Calculated properties

[r2SCAN+rVV10] bare Ge(100), with buckled dimers (p(2×2)), band of the symmetric C-H stretch of CH3 bonded to C (4 modes per cell) at the reacting site after the step Hf(NEtMe)4 → Hf(NEtMe)3* + NEtMe*, 1.3 nm² cell (remark: the product may have lower forms): intensity-weighted centroid of the harmonic frequencies = 3005 cm^-1, anharmonicity-corrected wavenumber (Morse model) = 2875 cm^-1, harmonic frequency of the deuterated isotopologue (D replacing H) = 2162 cm^-1
[r2SCAN on r2SCAN+rVV10 geometries] (-111) face of monoclinic-phase HfO2 hydroxylated to 2.3 terminal and 2.3 bridging OH nm⁻² with 2.3 coadsorbed H2O nm⁻², C atom (in C4H12NSi; bonded to 2 H, N and C; C-N 1.50 Å, C-C 1.53 Å) of the adsorbed product of the step O-H* + SiH2(NEt2)2 → O-SiH2(NEt2)* + HNEt2, adsorbed at a surface density of 0.76 × 10¹⁴ per cm² (remark: the product may have lower forms): C Bader charge (ground state) = 0.30 e, QTAIM charge of C in the presence of the core hole, including the hole's charge = -0.77 e, increase in the adsorbate's Bader electron population with the core hole (an overestimate of the charge transfer) = 0.12
[PBEsol on HSE06 geometries] alpha-alumina (space group R-3c), Ga dopant on an Al site neighboring an Y dopant on an Al site, charge +1, spin 1/2, about C1 symmetry, nucleus: Y with 8 O at 2.07 to 3.07 Å, part of the defect, 4.24 Å from the atom with the most spin (remark: the isotropic part lacks core polarization): isotropic hyperfine constant a of yttrium-89 = -2.67 MHz, axial component b of the ⁸⁹Y hyperfine tensor (where A∥ = a + 2b) = -3.38 MHz
[LC-ωPBE-D3(BJ)/SMD//B3LYP-D4 with no outer waters] aqueous conversion of [Mg(C2O4)(OH)(H2O)3]⁻ (octahedral, singlet, ligand bound by 2 carboxyl O) to [Mg(C2O4)(OH)(H2O)2]⁻ (trigonal bipyramidal, singlet, ligand bound by 2 carboxyl O), balanced by liquid water; ligand, in any protonation state: oxalate (remark: not checked against measurements): standard Gibbs free energy change at 25 °C = -3.8 kJ mol⁻¹
[PBE0-D3(BJ)//ωB97X-D3(BJ)] gas-phase dissociative electron attachment e⁻ + S(OiPr)2 → S(OiPr)⁻ + OiPr (remark: not checked against measurements): thermodynamic threshold energy at 0 K = 1.10 eV
[hybrid DFT (HSE06)] α-quartz GeO2 (space group P3121), Mg on Ge's site, net spin 0 μB at charge 0 and 1 μB at charge -1, in a metastable form at charge 0 (remark: it has rearranged away from the named sites; a lower electronic state was found; one vibration describes it poorly; from an extrapolated curve; such values missed their lab check): Huang–Rhys factor in charge state -1, starting from the geometry of charge state 0 = 210
[DD-PBE0 on HSE06 geometries] hexagonal gallium nitride, Rh dopant on a Ga site, charge 0, spin 1, about C3v symmetry, nucleus: Ga with 4 N at 1.94 to 1.96 Å, 3.22 Å from the atom with the most spin, mean of 3 alike (remark: the isotropic part lacks core polarization): A_iso(⁶⁹Ga) = 18.3 MHz, b(⁶⁹Ga) (axial hf term, A∥ = a + 2b) = 1.36 MHz
[LC-ωPBE-D3(BJ)/SMD//B3LYP-D4] the aqueous cleavage of the Si-Si bond of Si(OH)3-SiF3 (a cluster model of silicon) by F⁻, 3 further explicit waters, etchant at 1 mol/L, associative path (remark: this method missed its lab check): ΔG of the product complex vs. separated reactants (25 °C) = -72.6 kJ mol⁻¹
[HSE06 (relaxed in HSE06)] F_O in a-InGaZnO4 (cooling rate 270 K/ps), O site, original bond lengths Ga–O 1.90 Å, Zn–O 1.98 and 2.05 Å, In–O 2.19 Å (remark: a learned potential made the glass; not checked against measurements; one site in one model): Fermi level, counted upwards from the conduction band minimum, at which the ion takes two electrons and parts into a neutral O vacancy and a distant ion (charge +1) = 0.60 eV
[PBE0-D3(BJ)/SMD//B3LYP-D4] aqueous-phase Si-N cleavage by HF + HCl in Si(OH)F2-NHSiH3 (SiN cluster model), explicit solvation by 3 extra waters, 1 molar etchant in preassociated form, associative channel (remark: this method missed its lab check): ΔGRC relative to isolated reactants (T = 25 °C) = 16.6 kJ mol⁻¹, Gibbs free energy difference ΔG at 25 °C of transition state 1 (Si-F formation accompanied by H transfer) with respect to the sum of the isolated reactants = 47.5 kJ mol⁻¹, Gibbs free energy of the intermediate (adduct) relative to the separated reactants at 25 °C = -18.6 kJ mol⁻¹, ΔG of the product complex vs. separated reactants (25 °C) = -44.8 kJ mol⁻¹
[r2SCAN on HSE06 geometries] zinc-blende GaP (space group F-43m), Zn on Ga's site next to a vacancy of P, charge +1, spin 1/2, about C3v symmetry, nucleus: P with 4 Ga at 2.32 to 2.39 Å, 2.32 Å from the atom with the most spin, mean of 6 alike (remark: this charge is never the stable one; the isotropic part lacks core polarization): ³¹P isotropic hyperfine interaction a_iso = 8.82 MHz, ³¹P anisotropic hyperfine coupling constant b (A∥ = a + 2b) = 3.76 MHz
[r2SCAN+rVV10] AlH3(NMe3) adsorbed on bare CoSi2(111), ending in a Si-Co-Si trilayer, molecularly adsorbed at 0.91 per nm² (remark: at best metastable, as a reacted form is lower in r2SCAN+rVV10): largest change in carbon-nitrogen bond length on adsorption = 0.010 angstrom
[r2SCAN+rVV10] β-Si3N4(0001) termination carrying 6.0 OH + 6.0 NH per nm², surface O atom (bonded to H and Si, and to Mg of the adsorbate; donating an H bond to N; level with the adsorbate-free surface's top heavy atom) beside intact adsorbed MgCp2, adsorbed at a surface density of 0.67 × 10¹⁴ per cm² (remark: the surface is metastable, as it has a lower form): oxygen–hydrogen bond length = 0.99 angstrom, oxygen–silicon bond length = 1.66 angstrom, substrate–adsorbate bond distance d(O–Mg) = 2.17 angstrom, length of the hydrogen bond donated to nitrogen, measured between H and the acceptor = 1.81 angstrom
[HISS] V_O–Cl complex near the a-HfO2/a-SiO2 interface, at a depth of 2.7 Å in amorphous HfO2 from interface 1 (remark: one site in one model; a metastable level in HSE06; involves a charge at which the stack's own anions bond to each other; the same calculation in HSE06 missed its lab check): E(+3/+2) − EV, with EV of amorphous HfO2 = 1.52 eV
[r2SCAN+rVV10] reconstructed fluorinated rutile TiO2(110) with terminal and bridging F, after replacing 2.6 O per nm² by 2 F each, simulation cell with a 1.15 nm² cross-section parallel to the surface (remark: a rebuilt layer, which a real surface needn't reach; from a provisional projection; sensitive to the slab's thickness): ⟨ICOHP⟩ of F–Ti bonds for an added F atom bound to 2 Ti with at least one of them over 0.6 Å higher than itself = -3.20 eV, average ICOBI(F–Ti) (added F bound to 2 Ti, one or more of which sit over 0.6 Å above it) = 0.38
[HSE06 ΔSCF on r2SCAN geometries] 4H-SiC (space group P63mc), Ga on Si's site next to N on C's site, 4H polytype, charge 0, on the Si site with 4 C at 1.89 to 1.90 Å and the C site with 4 Si at 1.88 to 1.90 Å, atom: N with 3 Si at 1.85 Å and 1 Ga at 2.09 Å, part of the defect (remark: such values missed their lab check): N 1s BE shift referenced to the nitrogen-on-carbon defect with charge +1 = -0.95 eV
[r2SCAN ΔSCF] wurtzite aluminum nitride (space group P6_3mc), C dopant on a N site neighboring a Ti dopant on an Al site, charge 0, atom: C with 1 Ti at 1.90 Å and 3 Al at 1.94 Å, part of the defect (remark: such values missed their lab check): C 1s BE shift referenced to the carbon-on-nitrogen defect with charge -1 = 1.27 eV, C 1s BE shift due to initial-state effects, relative to the C-on-N defect at q = -1 = 1.45 eV, core-hole screening contribution to the C 1s binding-energy shift with respect to substitutional C_N with charge -1 = -0.18 eV
[ωB97X-D3(BJ)] SiCl(CH3)3 + CH3SH → SiCl(CH3)2(SCH3) + CH4 (gas-phase protonolysis): entropy of reaction at 298 K and 1 bar = -14.0 J/(mol K), ΔZPE_rxn = 4.0 kJ mol⁻¹
[r2SCAN on HSE06 geometries] c-silicon, substitutional Au atom neighboring a substitutional Ga atom, charge 0, spin 1, about C3v symmetry, nucleus: Si with 3 Si at 2.34 to 2.36 Å and 1 Au at 2.42 Å, 2.42 Å from the atom with the most spin, mean of 3 alike (remark: the ground state is unsure): integrated spin magnetization in the atom's Voronoi volume = 0.238 electrons
[DFT (r2SCAN)] amorphous InGaZnO_x (In/Ga/Zn molar ratio 5/1/6), H atom (of a hydroxyl; nearest O at 0.979 and 1.76 Å; its O has Zn at 1.98 Å (which has 4 O), Zn at 2.15 Å (4 O), In at 2.16 Å (5 O)) at interstitial H (charge -1; as a hydroxyl; nearest metals Zn at 2.3 Å, Zn at 2.4 Å, Zn at 2.5 Å, In at 2.9 Å and Zn at 2.9 Å) (remark: such values missed their lab check, which had only other elements; a learned potential made the glass; it may ionize in a larger cell; metals trap two of the electrons, and in HSE06 such forms are almost never as stable as charge +1; includes a lasting rearrangement of the glass): nuclear quadrupole coupling constant C_Q of ²H = 0.251 MHz, electric field gradient asymmetry parameter = 0.03
[HISS] Al substituting for In near the a-Al2O3/a-In3GaZn2O8 interface, 2.3 Å into the amorphous In3GaZn2O8 from interface 1, at a site bonded to 5 O, Fermi level at the VBM of amorphous In3GaZn2O8, against fcc Al and tetragonal In (remark: one site in one model; a hybrid's energy for a metal is a doubtful reference; not checked against measurements): defect formation energy E_f for q = +2 = -6.87 eV, defect formation energy E_f for q = +1 = -5.14 eV, defect formation energy E_f for q = 0 = -3.82 eV
[r2SCAN ΔSCF] amorphous Ga-Zn-O with Ga:Zn = 2:1, Ga atom (with a share of the trapped electrons; neighbours O at 1.84, 1.92 and 1.99 Å; nearest metal Ga at 2.52 Å; 3.95 Å from the defect) at interstitial H (charge -1; as a hydroxyl; nearest metals Ga at 2.4 Å, Ga at 2.5 Å, Ga at 2.6 Å, Ga at 2.8 Å and Zn at 3.0 Å) (remark: not checked against measurements; a learned potential made the glass; metals trap two of the electrons; includes a lasting rearrangement of the glass; without the cell's charged background, about 0.2 eV higher per unit of positive charge): Ga 2p chemical shift in binding energy, referenced to the average of all Ga sites in the defect-free film = -0.27 eV
[TASK] Se on Si's site near the interface of pseudomorphic Si0.75Ge0.25 on Si(001), in Si0.75Ge0.25, 2.1 Å from interface 1, bonded to 4 Si atoms (remark: one site in one model; the same calculation in HSE06 missed its lab check): defect effective U parameter centered on charge state +1 = 0.39 eV
[transition-state theory on r2SCAN+rVV10] single Co adatom on the Cu(111) surface whose outermost layer is one-quarter Pd (remark: not checked against measurements; the added element's arrangement is assumed): surface-diffusion hop rate per path, lowest-barrier direction, 25 °C = 5.4e+09 s⁻¹, surface-diffusion hop rate per path, lowest-barrier direction, 100 °C = 1.7e+10 s⁻¹, surface-diffusion hop rate per path, lowest-barrier direction, 250 °C = 6.2e+10 s⁻¹
[r2SCAN with half a core hole] amorphous InGaZnO_x (In/Ga/Zn molar ratio 1/1/4), hydroxyl's O at interstitial H (charge +1) (remark: such values missed their lab check; a learned potential made the glass; most sites include a lasting rearrangement of the glass): O K-edge onset for O bonded to 3 Zn (σ = 0.25 Mb, 1 eV broadening, calibrated to expt. ZnO peak, avg. of 5 sites) = 533.73 eV, O K-edge XAS centroid (528–548 eV, 1 eV broadening, calibrated to the measured ZnO peak, averaged over 23 sites) = 540.19 eV, lowest O K-edge XAS centroid among 23 sites (528–548 eV window, 1 eV broadening, aligned to the experimental peak of ZnO) = 539.80 eV, max E_centroid across 23 sites for O K-edge XAS (528–548 eV, 1 eV broadening, calibrated on the measured ZnO peak) = 540.62 eV, site-to-site variation (1σ) in the O K-edge XAS centroid energy across 23 sites = 0.24 eV, centre of gravity of the oxygen K-edge absorption spectrum in the range 528–548 eV (broadened by 1 eV, calibrated to the experimental ZnO peak), mean for the 4 sites with 1 Ga and 2 Zn nearest neighbours = 540.35 eV
[r2SCAN+rVV10] Hf0.5Zr0.5O2:(Y,F) in the polar Pca2₁ phase, 12.5% cation-site Y and 6.25% anion-site F, cell and ions relaxed to zero stress, single Hf14Zr14Y4O60F4 SQS cell: average Born effective charge of Y = 3.98 e, average Born effective charge of Hf = 5.16 e, average Born effective charge of Zr = 5.26 e, average Born effective charge of O = -2.59 e, average Born effective charge of F = -1.54 e
[HSE06 on r2SCAN+rVV10 geometries] 2H-MoSe2 (P63/mmc) with Te on 6.25% of the Se sites (2.0×10²¹ cm⁻³), bulk layered crystal, periodic array of neutral dopants, at the undoped r2SCAN+rVV10 lattice, no spin-orbit coupling (remark: not checked against measurements): shift with doping of the lowest-lying state of the split conduction band minimum (CBM) = -0.050 eV, unfolding weight of the lowest-energy CBM sublevel = 85 %, doping-induced shift of the second-lowest level of the split conduction band edge = 0.034 eV, spectral weight of the second-lowest CBM-derived level = 8 %
[hybrid DFT (HSE06)] zinc-blende gallium arsenide, As-on-Ga antisite neighboring a Ga-on-As antisite, charge -1, spin 1/2, about C3v symmetry, nucleus: Ga with 3 Ga at 2.39 Å and 1 As at 2.49 Å, part of the defect, 4.03 Å from the atom with the most spin (remark: this charge is never the stable one; the isotropic part lacks core polarization): gallium-69 hyperfine parameter along the principal axis of weakest coupling = -1.68 MHz, intermediate-magnitude principal value of the ⁶⁹Ga hyperfine tensor = -29.8 MHz, ⁶⁹Ga A-tensor eigenvalue of largest magnitude = -29.8 MHz
[DFT (r2SCAN)] cubic Y2O3 (space group Ia-3), Ge on Y's site next to a vacancy of O, in its lowest form at each charge (remark: not checked against measurements): relaxation volume ΔV_rel of the +3 charge state, Fermi energy at the valence band edge = -7.1 Å³, relaxation volume for q = +3, EF at the CBM = 6.0 Å³, biaxial strain coefficient of the defect formation energy ((001) plane, tensile positive), lowest value over all orientations, charge state +3, Fermi energy at the valence-band edge = 60 meV/%, largest (most positive) strain derivative of the formation energy among defect orientations, (001) biaxial tension, charge state +3, Fermi level at the valence band maximum = 69 meV/%, rate of change of the formation energy with uniaxial-stress tensile strain along [110], q = +3, Fermi energy at the valence band edge, lowest value over orientations = -15 meV/%, maximum strain derivative of the defect formation energy over orientations, uniaxial tension along [110], charge state +3, Fermi level at the VBM = 69 meV/%
[G0W0@ωB97X-D3(BJ)//ωB97X-D3(BJ)] gaseous SiCl2(CO), name: carbonyldichlorosilicon (remark: not checked against measurements): IE of occupied level 10, numbered from the top with degenerate levels merged = 20.5 eV, IE of occupied level 11, numbered from the top with degenerate levels merged = 24.9 eV, IE of occupied level 12, numbered from the top with degenerate levels merged = 25.6 eV, IE of occupied level 13, numbered from the top with degenerate levels merged = 36.7 eV
[hybrid DFT (HSE06)] O vacancy with added NH near the interface of SiO2 on the polar faces of 4H-SiC (model 3), d = 0.8 Å into a-SiO2 from interface 1, 4H-SiC(0001) Si face / a-SiO2 (remark: one site in one model; one charge is only metastable; the passivant doesn't stay bonded at the defect; includes a wider rearrangement of the stack; its rebonding leaves an atom further out short of a bond; this method missed its lab check): Et − Ev (+2/0), 4H-SiC = -0.32 eV
[hybrid DFT (HSE06)] Al3 Ga1 P4 (space group P-43m), Pb dopant on an Al site, ordered alloy (remark: a lower state may be missing; a further charge may be stable; this method missed its lab check): most positive stable charge = 1 e